## tetragonal Pd5Ag4Au (P4/mmm), recoil-free γ-ray resonance absorption by gold-197
r2SCAN results
quadrupole splitting (QS) at the Au site: -0.11 mm/s
electric field gradient Vzz at Au: -1.05 ×10²¹ V/m²
electric field gradient asymmetry η at the gold nucleus: 0.00

## RhIr2Pd (R-3m), 193Ir Mössbauer spectrum
r2SCAN results
quadrupole splitting (QS) at the Ir site: 0.72 mm/s
electric field gradient Vzz at Ir: 4.64 ×10²¹ V/m²
electric field gradient asymmetry η at the iridium nucleus: 0.00

## NbMoRhIr (Pmmm), 193Ir Mössbauer spectrum
r2SCAN results
quadrupole splitting (QS) at the Ir site: -0.36 mm/s
electric field gradient Vzz at Ir: -2.25 ×10²¹ V/m²
electric field gradient asymmetry η at the iridium nucleus: 0.52

## Mg6AuIn3 (P21/m), 197Au Mössbauer spectrum
r2SCAN results
quadrupole splitting (QS) at the Au site: 0.74 mm/s
electric field gradient Vzz at Au: 6.87 ×10²¹ V/m²
electric field gradient asymmetry η at the gold nucleus: 0.29

## hexagonal Y3Mg3IrZn2 (P-62m), recoil-free γ-ray resonance absorption by iridium-193
r2SCAN results
quadrupole splitting (QS) at the Ir site: 0.25 mm/s
electric field gradient Vzz at Ir: 1.61 ×10²¹ V/m²
electric field gradient asymmetry η at the iridium nucleus: 0.00

## LiAuF6 (R-3), 197Au Mössbauer spectrum
r2SCAN results
quadrupole splitting (QS) at the Au site: 0.01 mm/s
electric field gradient Vzz at Au: 0.115 ×10²¹ V/m²
electric field gradient asymmetry η at the gold nucleus: 0.00

## orthorhombic Ag4AuSn (Amm2), recoil-free γ-ray resonance absorption by gold-197
r2SCAN results
quadrupole splitting (QS) at the Au site: 0.30 mm/s
electric field gradient Vzz at Au: 2.44 ×10²¹ V/m²
electric field gradient asymmetry η at the gold nucleus: 0.97

## orthorhombic Ca2Au2Ga (Immm), recoil-free γ-ray resonance absorption by gold-197
r2SCAN results
quadrupole splitting (QS) at the Au site: 2.84 mm/s
electric field gradient Vzz at Au: 26.4 ×10²¹ V/m²
electric field gradient asymmetry η at the gold nucleus: 0.28

## Ir2AuIn4 (R-3m), 197Au Mössbauer spectrum
r2SCAN results
quadrupole splitting (QS) at the Au site: -4.83 mm/s
electric field gradient Vzz at Au: -45.5 ×10²¹ V/m²
electric field gradient asymmetry η at the gold nucleus: 0.00

## tetragonal Sr5Pd2Au (I4/mcm), recoil-free γ-ray resonance absorption by gold-197
r2SCAN results
quadrupole splitting (QS) at the Au site: -1.72 mm/s
electric field gradient Vzz at Au: -16.2 ×10²¹ V/m²
electric field gradient asymmetry η at the gold nucleus: 0.00

## tetragonal Sc2Rh5AuB2 (P4/mbm), recoil-free γ-ray resonance absorption by gold-197
r2SCAN results
quadrupole splitting (QS) at the Au site: 0.40 mm/s
electric field gradient Vzz at Au: 3.82 ×10²¹ V/m²
electric field gradient asymmetry η at the gold nucleus: 0.00

## rhombohedral Ba3Au2In7 (R-3m), recoil-free γ-ray resonance absorption by gold-197
r2SCAN results
quadrupole splitting (QS) at the Au site: -1.22 mm/s
electric field gradient Vzz at Au: -11.5 ×10²¹ V/m²
electric field gradient asymmetry η at the gold nucleus: 0.00

## monoclinic Ti3Ni2Ir2 (C2/m), recoil-free γ-ray resonance absorption by iridium-193
r2SCAN results
quadrupole splitting (QS) at the Ir site: 2.45 mm/s
electric field gradient Vzz at Ir: 14.1 ×10²¹ V/m²
electric field gradient asymmetry η at the iridium nucleus: 0.89

## orthorhombic Fe6Rh5Ir (Immm), recoil-free γ-ray resonance absorption by iridium-193
r2SCAN results
quadrupole splitting (QS) at the Ir site: -0.11 mm/s

## hexagonal Ca3Au2In3 (P-62m), recoil-free γ-ray resonance absorption by gold-197
r2SCAN results
quadrupole splitting (QS) at the Au site: 3.22 mm/s
electric field gradient Vzz at Au: 30.4 ×10²¹ V/m²
electric field gradient asymmetry η at the gold nucleus: 0.00

## monoclinic Pd2Ag3Au2 (C2/m), recoil-free γ-ray resonance absorption by gold-197
r2SCAN results
quadrupole splitting (QS) at the Au site: -0.42 mm/s
electric field gradient Vzz at Au: -3.70 ×10²¹ V/m²
electric field gradient asymmetry η at the gold nucleus: 0.71